Calculated properties

When the reaction C6H4N3* + H2O → benzotriazole + OH* at a full inhibitor layer of benzotriazole (bound by benzotriazole + OH* → C6H4N3* + H2O; 2.1 per nm²) on amorphous SiO2 with 4.1 OH per nm² (1.45 nm² cell) is calculated with r2SCAN+rVV10 (remark: this method missed its lab check on layers' densities and losses; one patch of a glass that a learned potential made; the slab has a lower form), the reaction energy (from the separated reactants to the adsorbed products) is -1.02 eV, the reaction energy (from the separated reactants to the separated products) is -0.25 eV and the desorption energy of the gaseous product is 0.77 eV. When the conversion of H2O2 and Zr(OH)3(NHZrF3) to ZrF3(OOH) and Zr(OH)3(NH2) in an aqueous medium (1 M undissociated species in pure water, implicit solvent only) is calculated with LC-ωPBE-D3(BJ)/SMD//B3LYP-D4 (remark: checked against only a few measurements), the Gibbs energy of reaction at 25 °C is -65.0 kJ/mol. When the reaction Si-H* + Ru(chd)(CO)3 → Si-Ru(CO)3(chd·H)* (Ru(chd)(CO)3 = tricarbonyl(1,3-cyclohexadiene)ruthenium) on Si(100) (2×1) reconstructed surface with every dimer atom capped by one H (A = 1.18 nm² per cell) is calculated with optB88-vdW//r2SCAN+rVV10 (remark: not checked against measurements), the reaction energy (from the separated reactants to the adsorbed products) is -0.27 eV. We ran one-shot HSE06 on r2SCAN+rVV10 orbitals and geometries on a free-standing (100) film of 6 cation layers cut from polar orthorhombic (Pca21) ZrO2 (polar axis c, with 1 H2O taken up on each face per 26 Å² cell) (remark: not checked against measurements; sensitive to the arrangement of H) and found that its change in ionisation energy from the bare film (from the bulk band edge, mean of both faces) is -0.61 eV. We ran r2SCAN+rVV10 on a pseudomorphic Mo overlayer on Rh(110) (1 ML film) (remark: the slab's magnetism may be an artefact) and found that its work function is 4.03 eV, its shortest distance from the first layer to substrate Rh is 2.55 Å, its Bader charge per atom of the first layer is 0.58 e, its magnitude of the top layer's Hirshfeld spin moment per atom is 0.01 μB and its top layer's d-band centre relative to the Fermi level is -0.34 eV. When oxygen in an interstitial position (O_i) in ScAl7N8 in #8 (alloy with an ordered atomic arrangement) is calculated with r2SCAN with HSE06 band edges (remark: a lower state may be missing; a charge may not be stable; the carriers may be the host's own), the highest stable charge is 2 e. We ran r2SCAN meta-GGA on an O atom (bonded to 3 In and 1 Zn; 2.61 Å from the defect) at an O vacancy holding one H (charge +1; as H on metal; the missing O was bonded to 4 In; nearest metals In at 2.2 Å, In at 2.3 Å, In at 2.5 Å, In at 2.7 Å and Zn at 2.9 Å) in amorphous In-Zn oxide (In:Zn = 5:1) (remark: not checked against measurements; a learned potential made the glass; without the cell's charged background, about 0.2 eV higher per unit of positive charge; with the core hole its sign may differ) and found that its initial-state O 1s binding-energy shift (relative to its element's mean in the defect-free film) is 0.47 eV and its initial-state O 1s binding-energy shift (relative to the same atom without the defect) is 0.17 eV. We ran HSE06 ΔSCF on r2SCAN+rVV10 geometries on an O atom (in C4H12HfO4; bonded to C and Hf; accepting an H bond from N) of reacted Hf(OMe)4 (turned into C4H12FHfO4 (with F from the slab, on Si)) on β-Si3N4(0001) with 6.0 F and 6.0 NH per nm² (adsorption density 0.67 nm⁻²) (remark: not checked against measurements; other products may be lower) and found that its core-level O 1s binding-energy shift (relative to O bonded to C and Hf in gaseous Hf(OMe)4) is -0.36 eV. When an adlayer of acac on Rh(111) (1.57 nm² cell, acac: acetylacetonate) is calculated with optB88-vdW//rev-vdW-DF2 (remark: not checked against measurements), the mean formation energy per adsorbate (0.6 per nm², against CH4(g), H2O(g) and H2(g)) is 3.95 eV, the mean formation energy per adsorbate (1.3 per nm², against CH4(g), H2O(g) and H2(g)) is 3.92 eV, the mean formation energy per adsorbate (1.9 per nm², against CH4(g), H2O(g) and H2(g)) is 3.95 eV, the mean formation energy per adsorbate (2.5 per nm², against CH4(g), H2O(g) and H2(g)) is 4.04 eV, the mean formation energy per adsorbate (3.2 per nm², against CH4(g), H2O(g) and H2(g)) is 4.22 eV and the mean formation energy per adsorbate (4.5 per nm², against CH4(g), H2O(g) and H2(g)) is 4.80 eV. When SiCl3N(CH3)2 adsorbed on Si-terminated IrSi(011) (axes b < a < c) is calculated with RPBE//rev-vdW-DF2 (remark: the same calculation in rev-vdW-DF2 missed its lab check), the adsorption energy (negative if bound) is 0.32 eV and the formation energy (against CH4(g), NH3(g), SiH4(g), HCl(g) and H2(g)) is 0.13 eV. We ran ωB97X-D3(BJ) on gaseous InEt(hmds) (name: (bis(trimethylsilyl)amido)(ethyl)indium) and found that its Hirshfeld charge on the In atom is 0.39 e, its Hirshfeld charge on the ethyl ligand is -0.11 e, its Hirshfeld charge on the bis(trimethylsilyl)amido ligand is -0.27 e, its Hirshfeld spin population on the In atom is 0.62, its Hirshfeld spin population on the ethyl ligand is 0.25 and its Hirshfeld spin population on the bis(trimethylsilyl)amido ligand is 0.13. We ran LDA on r2SCAN+rVV10 geometries on a shorted capacitor of monoclinic (P21/c) Hf0.5Zr0.5O2 (001) between Ti-ended TiN(111) electrodes (8 cation planes thick, ordered alloy, clamped to the polar phase's lattice, twofold axis a along the polar phase's long axis, rock-salt TiN strained to fit the film, abrupt single-domain model) (remark: the same calculation in HSE06 missed its lab check) and found that its electron barrier (mean of both interfaces) is 0.35 eV and its hole barrier (mean of both interfaces) is 3.40 eV. When the reaction O-H* + Ru(EtCp)(NC4H4) → O-Ru(NC4H4)* + EtCpH (Ru(EtCp)(NC4H4) = (ethylcyclopentadienyl)(pyrrolyl)ruthenium) on OH-terminated amorphous HfO2 (6.7 OH nm⁻²) (A = 1.19 nm² per cell) is calculated with r2SCAN+rVV10 (remark: one patch of a glass that a learned potential made), the H-C distance at the transition state (a bond that the reaction forms) is 1.31 Å, the Ru-O distance at the transition state (a bond that the reaction forms) is 2.12 Å, the O-H distance at the transition state (a bond that the reaction breaks) is 1.32 Å and the lower bound on the transition state's imaginary frequency is 1140 cm-1. When SnO2:Zr (P42/mnm, 6.25% of the Sn sublattice, [Zr] = 1.7×10²¹ cm⁻³) (neutral dopants on a regular lattice, r2SCAN cell of the dopant-free crystal, SOC off) is calculated with r2SCAN meta-GGA (remark: not checked against measurements), the number of free carriers per dopant in the host's bands is 0.00. We ran ωB97M-V//r2SCAN+rVV10 on the reaction [C2H3O2]* + Ru(tmm)(CO)3 → [C2H3O2]Ru(tmm)(CO)2* + CO (Ru(tmm)(CO)3 = tricarbonyl(trimethylenemethane)ruthenium) at a full inhibitor layer of acetic acid (bound by AcOH + OH* → C2H3O2* + H2O; 3.9 per nm²), less one molecule per cell, on OH-terminated amorphous Ta2O5 (4.7 OH nm⁻²) (A = 1.27 nm² per cell) (remark: not checked against measurements; one patch of a glass that a learned potential made; the slab has a lower form) and found that its reaction energy (from the separated reactants to the adsorbed products) is 0.08 eV and its reaction energy (from the separated reactants to the separated products) is 0.32 eV. We ran PBE0-D3(BJ)//ωB97X-D3(BJ) on gaseous Sn(OH)(dmap) (name: (1-dimethylamino-2-propoxo)(hydroxo)tin) (remark: not checked against measurements; the ion is at best metastable) and found that its anion vertical detachment energy (the anion is rearranged) is 1.15 eV. We ran transition-state theory on r2SCAN+rVV10 on the reaction Si-C + HCl → Si-Cl + H-C of one molecule with one Si-C bond in hybrid organosilica glass (SiCOH) with CH2 substituted for one in four bridging oxygens (simulation cell Si32C16O48H32) (single typical site: bond length 1.86 Å, Si under attack with 2 O and 2 C neighbors, departing C with 2 H and 2 Si neighbors and angles to the bond of 107°, 110° and 115°) (remark: not checked against measurements; the glass is a bond-switching model; may be several orders of magnitude too high; rough, as the saddle's unstable mode wasn't resolved; no tunnelling or back reaction) and found that its log10 of the rate constant in s⁻¹ (once the molecule is beside the bond, 25 °C) is -17.5 and its log10 of the rate per bond in s⁻¹ (in equilibrium with the gas at 1 bar, 25 °C) is -26.4. When the removal of one surface atom as GaF3(g) on rearranged form of amorphous InGaZnO4 with OH, after adsorbing 6.9 HF per nm² (1.16 nm² cell) is calculated with rev-vdW-DF2//r2SCAN+rVV10 (remark: not checked against measurements; a rebuilt layer, which a real surface needn't reach; an upper bound; one patch of a glass that a learned potential made), the removal energy (at the easiest site found, with any ligands taken from the surface) is 3.44 eV. When gaseous MgH(iPr)⁻ (doublet, anion of: hydrido(isopropyl)magnesium) is calculated with ωB97X-D3(BJ), the Hirshfeld charge on the Mg atom is -0.13 e, the Hirshfeld charge on the lone H on the central Mg is -0.32 e, the Hirshfeld charge on the isopropyl ligand is -0.55 e, the Hirshfeld spin population on the Mg atom is 0.82, the Hirshfeld spin population on the lone H on the central Mg is 0.05 and the Hirshfeld spin population on the isopropyl ligand is 0.13. When C on O's site in cubic SrTiO3 in Pm-3m is calculated with HSE06 hybrid DFT, the distance from the C atom to its nearest neighbour, O (charge +4) is 1.28 Å, the displacement of the C atom from the lattice site (charge +4) is 1.07 Å, the distance from the C atom to its nearest neighbour, Ti (charge -2) is 1.86 Å and the displacement of the C atom from the lattice site (charge -2) is 0.15 Å. When ZnO (P63mc) with I on 2.78% of the O sites (1.2×10²¹ cm⁻³) (periodic array of neutral dopants, at the undoped r2SCAN lattice, no spin-orbit coupling) is calculated with LAK on r2SCAN geometries (remark: not checked against measurements), the shift of the valence band edge on doping (aligned at the host's cores) is 0.022 eV, the spectral weight kept by the valence band edge is 89 %, the share of the valence band edge on I is 2.1 %, the shift of the conduction band edge on doping (aligned at the host's cores) is 0.046 eV, the spectral weight kept by the conduction band edge is 95 % and the share of the conduction band edge on I is 1.2 %. When the gas-phase reaction [ZnCl2]2 → 2 ZnCl2 is calculated with CCSD(T)//PBE0-D3(BJ) (remark: not checked against measurements), the dissociation enthalpy at 298 K is 89.3 kJ/mol. When amorphous Ga2O3 is calculated with r2SCAN meta-GGA (remark: a learned potential made the glass), the mean Bader charge of Ga is 1.98 e and the mean Bader charge of O is -1.32 e. We ran ωB97M-V//ωB97X-D3(BJ) on the gas-phase dissociative electron attachment e⁻ + Ru(PhEt) → Ru⁻ + PhEt (PhEt: ethylbenzene) (remark: not checked against measurements; an atom's spin-orbit lowering may be too small) and found that its thermochemical threshold energy at 0 K is 1.00 eV.